Calculated properties

amorphous InGaZnO4 of low density (5.24 g/cm³), O atom (bonded to 1 In and 2 Ga; 3.14 Å from the defect) at interstitial H (charge +1; as a hydroxyl; nearest metals In at 2.6 Å, In at 2.7 Å, Ga at 3.0 Å, Ga at 3.1 Å and Zn at 3.1 Å); LAK on r²SCAN geometries (remark: such values missed their lab check; a learned potential made the glass); NQCC C_Q for ¹⁷O 4.50 MHz